First-principles data

Pb1 S3 Zr1 (space group Pnma) by r2SCAN meta-GGA → 6s orbital population per Pb atom (occupied states) 1.9, DOS-weighted average of E − E$_{VBM}$ over occupied Pb 6s states -6.65 eV, 6p orbital population per Pb atom (occupied states) 1.5, 4d orbital population per Zr atom (occupied states) 2.5, 3p orbital population per S atom (occupied states) 4.7, DOS-weighted average of E − E$_{VBM}$ over occupied S 3p states -2.13 eV